* freestanding Hf0.5Zr0.5O2 membrane with (110) faces and 8 cation layers, derived from the polar oIII polymorph (Pca2_1), polar axis: c, ordering: alternate Hf and Zr planes, adsorbate loading per face: 2 H2O per 37 Å²: one-shot HSE06 on r2SCAN+rVV10 orbitals and geometries (remark: not checked against measurements; sensitive to the arrangement of H; the k-mesh can miss a band edge) depth of the valence band maximum below the higher of the two surface vacuum levels 7.60 eV, depth of the valence band maximum below the lower of the two surface vacuum levels 7.48 eV, electron affinity of the surface with the higher vacuum level 1.65 eV, lower-vacuum-level-side electron affinity 1.53 eV, calculated band gap (counting any surface states) 5.95 eV
* CH3C(C)C(CH2)CH3 adsorption on Ru/Si-terminated CsCl-type RuSi(110): rev-vdW-DF2 net atoms-in-molecules (AIM) charge of the adsorbate -1.55 e, work function change upon adsorption at one adsorbate per 0.97 nm² -0.93 eV, highest harmonic wavenumber of the adsorbate 3029 cm^-1
* polar orthorhombic (Pca21) ZrO2 with Ge on 6.25% of the cation sites, (001) film at -1% biaxial strain, one quasi-random Zr30Ge2O64 cell, single domain, axis 1 the long one and 3 along the polarization as counted from fluorite: r2SCAN+rVV10 (remark: not checked against measurements) second-order elastic constant C11 357 GPa, second-order elastic constant C22 382 GPa, second-order elastic constant C33 397 GPa, second-order elastic constant C23 138 GPa, second-order elastic constant C13 110 GPa, second-order elastic constant C12 148 GPa
* bare Cu(111) versus amorphous Al2O3 with 7.2 OH per nm², initial uptake of tetrakis(ethylmethylamido)hafnium with no inhibitor, precursor at 10 Pa: transition-state theory on r2SCAN+rVV10 (no better than guessing on published processes) (remark: this method missed its lab check on sticking probabilities; first steps on ideal surfaces, not a film's selectivity; one patch of a glass that a learned potential made; the slab has a lower form; this approach missed its lab check on selectivity; uptake on Al2O3 may be too high; uptake on Cu(111) may be too high) orders of magnitude by which uptake on Cu(111) is faster than on Al2O3 at 150 °C 0.0, orders of magnitude by which uptake on Cu(111) is faster than on Al2O3 at 250 °C 0.0, orders of magnitude by which uptake on Cu(111) is faster than on Al2O3 at 350 °C 0.0
* non-crystalline SiO2 carrying 4.1 OH per nm² of surface, surface Si atom (bonded to 4 O, and to C of the adsorbate; 1.4 Å below the adsorbate-free surface's top heavy atom) beside intact adsorbed 1,3-dimethylimidazol-2-ylidene, coverage = 0.69/nm2: r2SCAN ΔSCF on r2SCAN+rVV10 geometries (remark: its lab check passed, but had no case like this; one small patch, and a learned potential made the glass; the surface is metastable, as it has a lower form; at best metastable, as a reacted form is lower) Si 2p3/2 binding energy (referenced to the vacuum level of the adsorbate-free surface, calibrated to one measured line) 108.44 eV, XPS chemical shift of Si 2p3/2 from the substrate component -0.42 eV, initial-state term of ΔEB(Si 2p3/2) relative to the substrate line -0.14 eV, Si 2p3/2 core-level shift from the substrate line (final-state part only) -0.28 eV
* amorphous Ga2O3, O atom (bonded to 3 Ga; 2.80 Å from the defect) at an O vacancy (charge 0; the missing O was bonded to 3 Ga; nearest metals Ga at 1.5 Å, Ga at 1.7 Å, Ga at 2.2 Å, Ga at 3.3 Å and Ga at 3.5 Å): LAK on r2SCAN geometries (remark: such values missed their lab check; a learned potential made the glass) C_Q(¹⁷O) 5.41 MHz
* an isolated pair of neutral Ar and Ni atoms, lowest electronic state found, relative to the separate atoms: scalar-relativistic r2SCAN (remark: not checked against measurements) pair potential V(r) at r = 1.1 Å 40.06 eV, pair potential V(r) at r = 1.2 Å 25.43 eV, pair potential V(r) at r = 1.3 Å 15.91 eV, pair potential V(r) at r = 1.4 Å 9.806 eV, pair potential V(r) at r = 1.5 Å 5.983 eV, pair potential V(r) at r = 1.6 Å 3.662 eV
* Ruddlesden-Popper Ba2TiO4, stress-free, space group I4/mmm, the ideal Ruddlesden-Popper cell's axes a ≤ b, single domain at 0 K and fixed strain: DFT (LDA) (remark: the same calculation in r2SCAN+rVV10 missed its lab check; functionals disagree over twofold along one direction; functionals give different space groups) average static dielectric constant 227, a-axis static dielectric constant 331, static εr along b 331, static dielectric constant along c 19.8
* non-crystalline InGaZnO4, O atom (bonded to 1 Ga and 2 Zn; to 1 In, 1 Ga and 1 Zn without the defect; 3.83 Å from the defect) at an O vacancy holding one H (charge -1; as H on metal; the missing O was bonded to 1 In and 2 Ga; nearest metals Ga at 1.5 Å, Zn at 1.6 Å, Zn at 2.3 Å, Ga at 2.5 Å and Ga at 3.0 Å): DFT-r2SCAN (remark: such values missed their lab check; a learned potential made the glass; metals trap two of the electrons, and in HSE06 such forms are almost never as stable as charge +1) C_Q(¹⁷O) 4.51 MHz, electric field gradient asymmetry parameter 0.75
* non-crystalline HfO2 with 6.7 surface OH groups per square nanometer, reaction O-H* + Si(nPr)(OMe)3 → O-Si(nPr)(OMe)2* + MeOH (Si(nPr)(OMe)3 = trimethoxy(propyl)silane), in-plane cell area 1.19 nm², pressure of the gas 10 Pa: transition-state theory on rev-vdW-DF2//r2SCAN+rVV10 (remark: this method missed its lab check on sticking probabilities; one patch of a glass that a learned potential made; other bonds change too) decadic logarithm of the reverse reaction rate constant, k in s⁻¹, at 250 °C 4.7
* hydroxylated monoclinic ZrO2(-111), with 4.5 bridging OH per nm², reaction C6H11O* + H2O → C6H12O + OH* at a full inhibitor layer of 3-hexyne (bound by hexyne + H* → C6H11*; 3.0 per nm²), 1.33 nm² cell, gas at 10 Pa: transition-state theory on rev-vdW-DF2//r2SCAN+rVV10 (remark: r2SCAN+rVV10 missed its lab check on layers' densities and losses; the top comes before the co-reactant splits) Arrhenius activation energy for reaction from the adsorbed state (250 °C) 1.48 eV, lg(k/s⁻¹) for the reaction starting from the adsorbed state, 250 °C -1.4, decadic logarithm of the reverse reaction rate constant, k in s⁻¹, at 250 °C 5.5, log10 of the fraction of impinging molecules that react at 250 °C -8.5
* polar orthorhombic (Pca21) Hf0.5Zr0.5O2 with Si on 3.12% of the cation sites and uncompensated vacancies on 1.56% of the O sites, stress-free, one quasi-random Zr16Hf15SiO63 cell, lowest unconstrained path found for polarization reversal in 32 formula units: HSE06 on r2SCAN+rVV10 geometries (remark: the saddle is unconfirmed) calculated band gap (at the transition state) 3.27 eV
* gas-phase dissociative ionization e⁻ + BCl3(NMe3) → BCl2(NMe3)⁺ + Cl + 2 e⁻: r2SCAN-D4//ωB97X-D3(BJ) (remark: not checked against measurements) 0 K thermochemical limit for the reaction 10.07 eV
* tantalum carbide (TaC) (space group Fm-3m, No. 225), vacancy-assisted Mn migration, occupying the C lattice site, associated with a missing C atom: PBEsol on r2SCAN geometries (remark: not checked against measurements) solute–vacancy binding energy (positive = attractive) 0.06 eV
* splitting of a free SiClI2 molecule into neutral SiI2 and Cl fragments: PBE0-D3(BJ)//ωB97X-D3(BJ) (remark: not checked against measurements) bond dissociation energy at 0 K 3.09 eV
* first transition state in the aqueous cleavage of the Hf-O bond of Hf(OH)3-OAl(OH)2(H2O) (a cluster model of doped or mixed HfO2) by HCl, 3 further explicit waters, etchant at 1 mol/L, its parts already together, a path on which the metal first binds the new group; at this point: Hf-Cl forms: B3LYP-D4/C-PCM Hf–O(leaving group) distance 2.213 angstrom, imaginary-mode frequency νi (magnitude) 88 cm^-1, forming Hf–Cl bond distance 3.382 angstrom, attack angle relative to the bond to the leaving group 139 degrees